Relaxed structures from a DFT study of Be on Zn's site in Zn2SnO4 (P4122)

They can include metastable forms and reference structures, such as a clean host or a free molecule. Learned potentials proposed many of the starting structures, and made any amorphous part.

A periodic cell (BeO64Sn16Zn31), relaxed in r2SCAN with forces of up to 0.18 eV/Å left:
112
Lattice="6.133 6.133 -8.6148 6.133 -6.133 -8.6148 -6.133 6.133 -8.6148" pbc="T T T"
O 6.043 4.587 -23.623
Zn 4.637 6.127 -23.595
O 4.539 3.192 -21.602
O 4.543 6.058 -21.551
O 7.7 3.207 -21.455
Zn 6.12 4.749 -21.522
Sn 7.558 3.067 -19.383
O 2.894 4.544 -19.444
O 6.181 4.567 -19.433
O 2.884 1.545 -19.281
O 6.195 1.553 -19.325
O 9.075 1.581 -19.328
O 2.931 7.722 -19.298
Zn 4.552 4.567 -18.305
O 7.789 0.077 -17.289
Sn 9.288 1.471 -17.274
O 7.72 2.914 -17.325
O 1.613 2.976 -17.302
O 1.564 6.225 -17.282
O 1.581 9.084 -17.319
O 1.413 0.129 -17.181
O 4.514 0.075 -17.182
O 10.895 0.144 -17.166
Zn 6.146 1.364 -17.231
Sn 3.016 1.466 -17.22
O 4.563 6.197 -17.183
Sn 3.073 7.583 -17.23
O 4.56 2.921 -17.15
Be 0.052 0.83 -16.792
Zn 1.584 4.595 -16.172
Zn 1.549 10.679 -16.122
O -0.029 1.497 -15.293
O 3.203 1.584 -15.158
O 9.378 1.564 -15.18
O 3.204 7.722 -15.164
Zn 4.735 0.014 -15.083
O 6.081 1.559 -15.144
Sn -1.392 3.071 -15.14
Sn 4.714 3.068 -15.09
Zn -1.373 6.135 -15.075
Zn 4.766 6.133 -15.088
O -0.061 7.709 -15.126
Sn -1.444 9.199 -15.054
O 3.193 -1.567 -14.999
O 9.326 -1.572 -14.971
O 6.064 -1.545 -15.038
O -0.03 4.567 -15.025
O 3.222 4.56 -14.998
O 6.092 4.564 -15.04
Zn 1.556 1.559 -14.019
Zn 7.705 1.554 -14.018
Zn 1.562 7.685 -13.999
O -1.541 3.179 -13.055
O 4.543 -2.905 -13.027
O 4.553 -0.051 -12.982
O 4.572 3.203 -13.019
O -1.559 6.068 -12.97
O 4.574 6.068 -12.999
Sn 9.172 -1.468 -12.882
Sn 3.052 -1.424 -12.928
Zn 6.128 -1.365 -12.923
O 1.545 -0.051 -12.884
O 7.703 -0.055 -12.872
Sn -3.049 4.682 -12.936
Sn 3.083 4.69 -12.93
Zn 0.008 4.756 -12.925
Zn 6.148 4.758 -12.942
O 1.581 6.065 -12.872
O 7.683 -2.928 -12.816
O 1.583 3.2 -12.843
O 7.731 3.195 -12.848
Zn -1.557 1.568 -11.838
Zn 4.581 1.564 -11.846
Zn -1.583 7.675 -11.813
O 2.907 -1.558 -10.862
O -3.203 4.565 -10.859
O 2.956 4.559 -10.851
O 6.169 -4.581 -10.775
O 6.168 -1.53 -10.827
Zn 1.374 0.002 -10.765
Zn 7.507 0.008 -10.765
Sn 1.446 3.072 -10.768
Sn 7.577 3.078 -10.78
O 0.074 4.576 -10.818
O 6.202 4.574 -10.83
Zn 1.406 6.14 -10.772
Sn 7.486 -3.078 -10.72
O 0.066 1.574 -10.716
O 2.933 1.585 -10.682
O 6.196 1.585 -10.713
Zn 4.556 -1.511 -9.698
Zn -1.56 4.587 -9.697
Zn 4.605 4.602 -9.677
O 1.575 0.068 -8.668
O 1.573 2.943 -8.7
O 4.568 0.1 -8.554
Zn 0.002 1.375 -8.617
Zn 6.133 1.408 -8.616
Sn 3.059 1.461 -8.609
O 4.499 -3.112 -8.547
O -1.575 2.937 -8.538
O 4.548 2.963 -8.512
Zn 1.587 -1.567 -7.553
Zn 1.557 4.593 -7.541
O -0.062 1.577 -6.521
O 3.196 1.589 -6.538
Sn -1.435 3.078 -6.473
O 3.229 -1.576 -6.385
Zn 1.543 1.565 -5.365
O 1.581 -0.077 -4.279
Zn -1.541 1.569 -3.271
Zn 1.318 0.041 -2.172

A periodic cell (BeO64Sn16Zn31, charge +2), relaxed in r2SCAN with forces of up to 0.16 eV/Å left:
112
Lattice="6.133 6.133 -8.6148 6.133 -6.133 -8.6148 -6.133 6.133 -8.6148" pbc="T T T"
O 5.999 4.646 -23.673
Zn 4.726 6.194 -23.479
O 4.521 3.196 -21.589
O 7.659 3.223 -21.47
Sn 3.022 4.637 -21.466
Zn 6.109 4.756 -21.515
O 4.518 6.046 -21.497
O 9.024 1.631 -19.366
Sn 7.494 3.094 -19.399
O 2.859 4.494 -19.389
O 6.144 4.595 -19.434
O 2.823 1.53 -19.262
O 6.171 1.55 -19.309
O 2.927 7.664 -19.284
Zn 4.549 4.589 -18.285
O 7.958 0.095 -17.314
Sn 9.312 1.631 -17.341
O 7.681 2.941 -17.335
O 1.543 6.174 -17.275
O 1.561 9.055 -17.313
O 4.634 0.043 -17.185
O 1.538 0.139 -17.152
Zn 6.239 1.332 -17.212
Sn 3.144 1.408 -17.216
O 1.399 2.736 -17.231
O 4.534 2.929 -17.151
O 4.552 6.192 -17.163
Zn -0.004 7.533 -17.202
Sn 3.048 7.555 -17.207
Be 0.453 1.325 -16.804
Zn 1.543 4.562 -16.152
Zn 1.539 10.682 -16.131
O -0.029 1.536 -15.28
O 9.464 1.503 -15.256
O 6.127 1.544 -15.152
O 3.245 1.554 -15.153
Zn 4.788 -0.012 -15.059
Sn 4.739 3.047 -15.084
Sn -1.412 3.119 -15.106
Zn 4.771 6.119 -15.1
Zn -1.403 6.165 -15.061
O -0.089 7.743 -15.116
O 3.197 7.711 -15.148
Sn -1.47 9.234 -15.056
O 3.202 -1.579 -15.008
O 3.202 4.509 -15.035
O -0.044 4.598 -15
O 6.092 4.555 -15.023
O 9.326 -1.535 -14.943
Zn 7.741 1.502 -14.015
Zn 1.593 1.559 -14.002
Zn 1.538 7.696 -14.007
O 4.534 -2.932 -13.022
O 4.561 -0.089 -12.976
O -1.564 3.179 -13.038
O 4.563 3.192 -13.014
Sn 3.044 4.668 -12.984
O 4.56 6.029 -13.018
O -1.582 6.074 -12.956
Sn 3.033 -1.434 -12.946
Zn 6.115 -1.416 -12.914
O 1.532 -0.051 -12.899
O 1.563 3.192 -12.857
Sn -3.07 4.686 -12.908
Zn 6.149 4.738 -12.941
Zn -0.006 4.781 -12.909
O 1.581 6.078 -12.875
O 7.685 -0.097 -12.844
O 7.748 3.153 -12.847
O 7.632 -3.004 -12.725
Zn 4.388 7.661 -12.01
Zn 4.565 1.527 -11.866
Zn -1.561 1.572 -11.816
Zn -1.584 7.678 -11.824
O 2.868 -1.546 -10.883
O 2.943 4.551 -10.899
O 6.141 -1.609 -10.793
Zn 1.37 0.012 -10.771
Sn 7.603 3.009 -10.782
Sn 1.428 3.064 -10.781
O -3.192 4.531 -10.827
O 6.24 4.529 -10.835
O 0.087 4.59 -10.822
Zn 1.414 6.149 -10.776
Sn 7.487 -3.096 -10.657
Zn 7.47 -0.023 -10.744
O 0.058 1.571 -10.71
O 2.938 1.604 -10.676
O 6.17 1.563 -10.705
Zn 4.59 4.217 -9.966
Zn 4.494 -1.408 -9.726
Zn -1.522 4.541 -9.684
O 5.325 -5.231 -9.246
O 1.557 0.074 -8.671
O 1.567 2.963 -8.71
Zn -0.015 1.377 -8.618
Sn 3.029 1.47 -8.591
O 4.397 -2.91 -8.489
O 4.551 0.138 -8.536
O -1.585 2.908 -8.536
O 4.52 2.973 -8.51
Zn 1.588 4.608 -7.552
Zn 1.577 -1.542 -7.546
O -0.062 1.56 -6.51
O 3.174 1.615 -6.52
Sn -1.428 3.067 -6.481
O -0.037 4.56 -6.416
O 3.189 -1.554 -6.341
Zn 1.532 1.525 -5.354
O 1.551 -0.069 -4.177
Zn 1.418 -0.081 -2.061
O -0.237 1.366 -1.952

A periodic cell (BeO64Sn16Zn31), relaxed in r2SCAN with forces of up to 0.16 eV/Å left:
112
Lattice="6.133 6.133 -8.6148 6.133 -6.133 -8.6148 -6.133 6.133 -8.6148" pbc="T T T"
Zn 4.82 6.164 -23.674
O 6.072 4.568 -23.635
O 4.552 3.205 -21.617
Zn 6.161 4.827 -21.555
O 4.564 6.076 -21.589
O 7.702 3.258 -21.471
Zn 4.569 7.687 -20.453
O 2.93 4.551 -19.47
O 6.204 4.587 -19.456
Sn 7.58 3.079 -19.4
O 2.926 1.573 -19.264
O 6.208 1.571 -19.331
O 9.073 1.593 -19.293
O 2.923 7.706 -19.297
Zn 4.577 4.568 -18.308
O 1.54 0.053 -17.281
O 7.709 0.07 -17.277
O 1.546 2.934 -17.312
O 7.726 2.937 -17.323
O 1.565 6.19 -17.283
O 1.572 9.058 -17.313
O 4.542 0.071 -17.155
O 10.717 0.073 -17.159
Zn 0.011 1.39 -17.214
Sn 3.02 1.438 -17.169
Zn 6.122 1.386 -17.236
Sn 9.213 1.451 -17.214
O 4.561 6.187 -17.178
Sn 3.063 7.567 -17.228
O 4.524 2.912 -17.117
Zn 1.551 10.703 -16.153
Zn 1.555 4.576 -16.148
Zn 7.693 4.57 -16.134
O 3.194 7.711 -15.159
Zn 4.772 -0.021 -15.083
O 3.038 1.618 -15.073
O 6.052 1.559 -15.13
O 9.391 1.571 -15.14
Sn 4.656 3.044 -15.051
Zn -1.4 6.128 -15.076
Zn 4.752 6.113 -15.075
O -0.069 7.697 -15.125
Sn -1.441 9.203 -15.069
O 3.212 -1.565 -15.02
O 9.339 -1.578 -14.997
O 0.112 1.593 -14.967
Sn -1.36 3.046 -15.032
O 6.059 4.538 -15.022
O -0.048 4.592 -15
O 3.202 4.566 -15.001
Be 1.553 1.556 -13.998
Zn 7.695 1.553 -14.002
Zn 1.55 7.697 -13.997
O 4.528 -2.905 -13.011
Sn 3.041 -1.362 -12.969
O 4.589 -0.049 -12.995
O 1.592 0.113 -13.026
O -1.564 3.213 -12.978
O 4.57 3.203 -12.995
O -1.583 6.082 -12.965
O 4.537 6.057 -12.976
Zn 6.13 -1.394 -12.922
Sn 9.202 -1.442 -12.931
O 7.701 -0.066 -12.874
O 1.622 3.037 -12.921
Sn 3.046 4.653 -12.945
Zn -0.015 4.775 -12.915
Zn 6.12 4.759 -12.923
O 1.565 6.054 -12.868
O 7.71 -2.935 -12.834
O 7.713 3.194 -12.836
Zn 4.575 1.554 -11.845
Zn -1.568 7.699 -11.828
O 2.916 -1.529 -10.888
O 2.914 4.524 -10.879
O -3.207 4.556 -10.853
Sn 7.569 -3.075 -10.766
O 6.191 -1.572 -10.823
Zn 1.392 0.012 -10.783
Zn 7.51 -0.005 -10.771
Sn 1.435 3.021 -10.828
Sn 7.563 3.065 -10.767
O 0.072 4.545 -10.843
O 6.19 4.568 -10.822
Zn 1.396 6.12 -10.758
O 6.187 -4.568 -10.727
O 0.053 1.539 -10.713
O 2.933 1.546 -10.684
O 6.192 1.561 -10.713
Zn 4.575 -1.557 -9.694
Zn -1.557 4.578 -9.693
Zn 4.571 4.58 -9.694
O 1.567 0.054 -8.655
O 1.572 2.92 -8.736
O 4.559 0.056 -8.562
Zn 0 1.369 -8.612
Sn 3.061 1.438 -8.613
Zn 6.128 1.371 -8.613
O 4.603 -3.216 -8.496
O -1.578 2.927 -8.531
O 4.552 2.932 -8.53
Zn 1.568 4.554 -7.554
O -0.07 1.555 -6.509
O 3.199 1.576 -6.546
Sn -1.443 3.061 -6.457
O 3.225 -1.605 -6.372
O -0.049 4.548 -6.416
Zn 1.555 1.555 -5.386
Sn 3.062 -1.443 -4.313
O 1.561 -0.067 -4.26
Zn -1.558 1.56 -3.254
Zn 1.378 0.004 -2.155

A periodic cell (BeO64Sn16Zn31, charge +2), relaxed in r2SCAN with forces of up to 0.36 eV/Å left:
112
Lattice="6.133 6.133 -8.6148 6.133 -6.133 -8.6148 -6.133 6.133 -8.6148" pbc="T T T"
O 6.09 4.588 -23.567
Zn 4.83 6.188 -23.64
O 4.527 3.176 -21.625
O 4.617 6.031 -21.567
O 7.7 3.356 -21.493
Zn 6.015 4.575 -21.477
Zn 4.539 7.686 -20.473
O 2.936 4.528 -19.458
Sn 7.602 3.068 -19.4
O 6.188 4.551 -19.432
O 2.931 1.553 -19.261
O 6.202 1.589 -19.333
O 9.073 1.609 -19.299
O 2.916 7.699 -19.295
Zn 4.531 4.55 -18.268
O 7.688 0.073 -17.287
O 1.566 2.887 -17.274
O 7.707 2.952 -17.326
O 1.567 6.176 -17.282
O 1.576 9.046 -17.295
O 1.507 0.036 -17.242
Sn 3.012 1.363 -17.206
Zn 6.115 1.399 -17.248
Sn 9.193 1.444 -17.209
O 4.573 6.168 -17.168
Zn 0.001 7.497 -17.224
Sn 3.064 7.549 -17.23
O 4.552 0.044 -17.118
O 10.707 0.085 -17.132
O 4.463 2.847 -17.016
Zn 1.531 4.571 -16.153
Zn 1.554 10.683 -16.122
O 3.205 7.686 -15.156
Zn 4.94 -0.092 -15.104
O 6.069 1.554 -15.108
O 9.361 1.588 -15.139
Sn -1.464 3.13 -15.058
Zn 4.758 6.112 -15.074
Zn -1.412 6.175 -15.062
O -0.068 7.734 -15.132
Sn -1.449 9.228 -15.1
O 9.345 -1.557 -14.993
O -0.002 1.712 -14.979
Sn 4.739 3.071 -14.996
O 3.189 4.486 -14.991
O -0.084 4.624 -15.022
O 6.083 4.563 -14.992
O 2.893 1.502 -14.917
Be 1.278 1.96 -14.062
Zn 7.726 1.568 -13.954
Zn 1.551 7.69 -14.031
O 2.156 0.625 -13.882
O 4.556 -2.946 -13.009
Sn 3.154 -1.415 -13.001
O 4.653 -0.08 -13.006
O -1.615 3.219 -12.984
O 4.523 3.187 -12.974
O -1.595 6.086 -12.963
O 4.537 6.055 -12.983
Zn 6.177 -1.446 -12.905
Sn 9.189 -1.442 -12.927
O 7.71 -0.066 -12.858
O 1.495 3.16 -12.948
Sn 3.031 4.692 -12.942
Zn -0.038 4.796 -12.922
Zn 6.12 4.781 -12.879
O 1.554 6.092 -12.865
O 7.72 -2.946 -12.815
O 7.686 3.212 -12.814
Zn 4.59 7.669 -11.851
Zn 4.57 1.532 -11.837
Zn -1.576 7.678 -11.826
O 2.871 -1.444 -10.946
O 2.89 4.514 -10.888
O 6.194 -1.589 -10.808
Zn 7.498 -0.006 -10.764
O 0.079 1.479 -10.79
Sn 1.407 3.017 -10.832
O 0.047 4.535 -10.837
O -3.227 4.562 -10.816
O 6.17 4.565 -10.805
Zn 1.362 6.108 -10.758
O 6.184 -4.571 -10.697
Sn 7.576 -3.088 -10.743
O 2.885 1.513 -10.724
O 6.179 1.555 -10.703
Sn 7.548 3.063 -10.746
Zn 1.342 -0.058 -10.58
Zn 4.588 -1.536 -9.682
Zn -1.567 4.538 -9.687
Zn 4.554 4.602 -9.687
O 1.558 2.911 -8.752
Zn 6.113 -4.718 -8.596
O 1.564 0.071 -8.606
O 4.545 0.075 -8.572
Zn -0.005 1.391 -8.602
Sn 3.064 1.463 -8.627
O 4.544 -3.188 -8.515
O -1.555 2.886 -8.537
O 4.541 2.953 -8.545
Zn 1.599 4.549 -7.58
Zn 1.56 -1.557 -7.504
O 3.204 1.6 -6.558
O -0.045 1.52 -6.503
Sn -1.406 3.01 -6.463
O 3.181 -1.546 -6.352
O -2.866 4.524 -6.421
O 0.009 4.48 -6.407
Zn 1.576 1.544 -5.378
Sn 3.043 -1.429 -4.273
O 1.553 -0.051 -4.225
Zn 1.346 -0.009 -2.135

A periodic cell (BeO64Sn16Zn31), relaxed in r2SCAN with forces of up to 0.30 eV/Å left:
112
Lattice="6.133 6.133 -8.6148 6.133 -6.133 -8.6148 -6.133 6.133 -8.6148" pbc="T T T"
O 6.054 4.596 -23.624
Zn 4.669 6.142 -23.609
O 4.549 3.203 -21.6
O 4.555 6.07 -21.559
O 7.707 3.218 -21.451
Sn 3.051 4.677 -21.5
Zn 6.131 4.762 -21.524
Sn 7.571 3.08 -19.38
O 2.91 4.558 -19.445
O 6.195 4.582 -19.434
O 2.897 1.557 -19.281
O 6.203 1.566 -19.323
O 9.078 1.589 -19.323
O 2.945 7.734 -19.299
Zn 4.567 4.584 -18.302
O 7.792 0.087 -17.286
Sn 9.292 1.481 -17.27
O 7.727 2.927 -17.322
O 1.633 2.997 -17.296
O 1.573 6.239 -17.282
O 1.589 9.095 -17.319
O 1.427 0.142 -17.188
O 4.524 0.087 -17.176
O 10.897 0.155 -17.176
Zn 6.155 1.378 -17.227
Sn 3.03 1.482 -17.216
O 4.574 6.214 -17.18
Zn 0.007 7.553 -17.229
Sn 3.08 7.599 -17.231
O 4.578 2.934 -17.146
Be 0.054 0.881 -16.863
Zn 1.594 4.612 -16.168
Zn 1.554 10.695 -16.126
O -0.018 1.517 -15.319
O 3.212 1.595 -15.152
O 9.389 1.574 -15.179
O 3.214 7.73 -15.162
Zn 4.749 0.023 -15.078
O 6.093 1.569 -15.137
Sn -1.383 3.083 -15.145
Sn 4.725 3.079 -15.086
Zn -1.364 6.147 -15.076
Zn 4.776 6.145 -15.082
O -0.053 7.721 -15.124
Sn -1.436 9.213 -15.054
O 3.202 -1.559 -14.996
O 9.334 -1.56 -14.972
O 6.074 -1.539 -15.032
O -0.023 4.58 -15.025
O 3.235 4.575 -14.995
O 6.102 4.577 -15.034
Zn 1.554 1.566 -14.026
Zn 7.722 1.561 -14.016
Zn 1.572 7.699 -13.997
O -1.534 3.189 -13.059
O 4.555 -2.904 -13.015
O 4.564 -0.045 -12.978
O 4.579 3.214 -13.016
O -1.55 6.076 -12.971
O 4.585 6.081 -12.986
Sn 3.063 -1.42 -12.925
Zn 6.135 -1.363 -12.919
O 1.558 -0.041 -12.886
O 7.71 -0.05 -12.872
Sn -3.043 4.692 -12.935
Sn 3.09 4.703 -12.926
Zn 0.016 4.761 -12.925
Zn 6.155 4.766 -12.938
O 1.586 6.076 -12.871
O 7.693 -2.924 -12.805
O 1.592 3.209 -12.845
O 7.741 3.204 -12.846
Zn -1.547 1.577 -11.844
Zn 4.591 1.572 -11.849
Zn -1.572 7.684 -11.815
O 2.916 -1.544 -10.861
O -3.193 4.579 -10.858
O 6.182 -1.522 -10.823
Zn 1.387 0.019 -10.766
Zn 7.522 0.02 -10.765
Sn 1.455 3.084 -10.773
Sn 7.591 3.087 -10.777
O 0.076 4.584 -10.815
O 2.963 4.572 -10.849
O 6.213 4.582 -10.829
Zn 1.407 6.148 -10.769
O 6.173 -4.569 -10.702
Sn 7.503 -3.065 -10.71
O 0.074 1.586 -10.717
O 2.946 1.599 -10.681
O 6.207 1.594 -10.713
Zn 4.566 -1.503 -9.7
Zn -1.555 4.598 -9.689
Zn 4.615 4.612 -9.678
O 1.583 0.084 -8.667
O 1.585 2.953 -8.703
O 4.51 -3.105 -8.55
O 4.578 0.108 -8.556
Zn 0.012 1.393 -8.614
Sn 3.072 1.472 -8.608
O -1.563 2.949 -8.528
O 4.559 2.975 -8.513
Zn 1.591 -1.552 -7.554
Zn 1.564 4.599 -7.542
O -0.05 1.586 -6.515
O 3.208 1.6 -6.537
Sn -1.426 3.084 -6.46
O 3.235 -1.563 -6.385
Zn 1.56 1.578 -5.366
O 1.588 -0.062 -4.27
Zn -1.524 1.573 -3.242
Zn 1.336 0.048 -2.167

A periodic cell (BeO64Sn16Zn31), relaxed in r2SCAN with forces of up to 0.25 eV/Å left:
112
Lattice="6.133 6.133 -8.6148 6.133 -6.133 -8.6148 -6.133 6.133 -8.6148" pbc="T T T"
Zn 4.724 6.141 -23.665
O 6.051 4.574 -23.632
O 4.532 3.193 -21.612
O 4.548 6.065 -21.59
O 7.694 3.207 -21.453
Zn 6.119 4.753 -21.532
O 2.901 4.552 -19.456
Sn 7.551 3.066 -19.381
O 6.174 4.566 -19.44
O 2.891 1.554 -19.285
O 6.188 1.552 -19.328
O 9.058 1.58 -19.315
O 2.936 7.721 -19.302
Zn 4.551 4.569 -18.302
O 7.759 0.069 -17.286
Sn 9.254 1.466 -17.261
O 7.7 2.919 -17.32
O 1.645 3 -17.288
O 1.565 6.229 -17.285
O 1.586 9.087 -17.323
O 1.416 0.137 -17.225
O 4.511 0.068 -17.18
O 10.852 0.139 -17.216
Zn 6.134 1.365 -17.231
Sn 3.018 1.466 -17.214
O 4.562 6.197 -17.179
Sn 3.074 7.586 -17.232
Be 0.01 0.963 -17.14
O 4.566 2.92 -17.143
Zn 1.584 4.612 -16.158
Zn 1.538 10.71 -16.146
O -0.026 1.528 -15.391
O 3.209 1.581 -15.156
O 9.372 1.557 -15.18
Sn -1.387 3.065 -15.156
O 3.205 7.714 -15.161
Zn 4.741 0.004 -15.077
O 6.078 1.556 -15.135
Sn 4.715 3.072 -15.082
Zn -1.379 6.137 -15.081
Zn 4.766 6.134 -15.074
O -0.063 7.709 -15.128
Sn -1.446 9.2 -15.065
O 3.191 -1.579 -14.997
O 6.065 -1.56 -15.026
O 9.325 -1.575 -14.982
O -0.038 4.577 -15.032
O 3.229 4.574 -14.989
O 6.093 4.569 -15.025
Zn 1.52 1.551 -14.071
Zn 7.709 1.549 -14.018
Zn 1.559 7.69 -13.999
O -1.542 3.175 -13.065
O 4.549 -2.931 -12.994
O 4.552 -0.061 -12.977
O 4.571 3.205 -13.011
O -1.561 6.066 -12.974
O 4.583 6.082 -12.956
Sn 9.176 -1.461 -12.9
Sn 3.049 -1.432 -12.929
Zn 6.122 -1.378 -12.915
O 7.696 -0.064 -12.874
O 1.546 -0.048 -12.901
O 1.582 3.194 -12.861
Sn -3.047 4.677 -12.943
Sn 3.084 4.697 -12.923
Zn 0.011 4.75 -12.935
Zn 6.145 4.755 -12.93
O 1.579 6.067 -12.874
O 7.673 -2.952 -12.788
O 7.733 3.195 -12.848
Zn -1.556 1.558 -11.854
Zn 4.575 1.558 -11.847
Zn -1.579 7.678 -11.827
O 2.898 -1.556 -10.864
O -3.199 4.561 -10.863
O 2.941 4.553 -10.854
O 6.169 -1.548 -10.819
Zn 1.366 0.001 -10.776
Zn 7.509 0.004 -10.767
Sn 1.437 3.065 -10.788
Sn 7.575 3.069 -10.78
O 0.066 4.57 -10.826
O 6.207 4.573 -10.827
Zn 1.393 6.135 -10.774
Sn 7.507 -3.074 -10.694
O 0.059 1.568 -10.721
O 2.927 1.58 -10.687
O 6.195 1.577 -10.717
O 6.153 -4.595 -10.498
Zn 4.546 -1.512 -9.698
Zn -1.556 4.58 -9.695
Zn 4.592 4.589 -9.692
O 1.57 0.067 -8.671
O 1.568 2.937 -8.711
O 4.479 -3.118 -8.559
O 4.566 0.098 -8.561
Zn -0.001 1.376 -8.616
Zn 6.132 1.409 -8.616
Sn 3.058 1.456 -8.614
O -1.571 2.937 -8.524
O 4.545 2.957 -8.522
Zn 1.581 -1.562 -7.55
Zn 1.554 4.581 -7.541
O -0.059 1.569 -6.513
O 3.194 1.587 -6.543
O 3.227 -1.577 -6.389
Sn -1.437 3.065 -6.449
Zn 1.553 1.558 -5.374
O 1.58 -0.068 -4.254
Zn -1.516 1.555 -3.176
Zn 1.37 0.023 -2.169
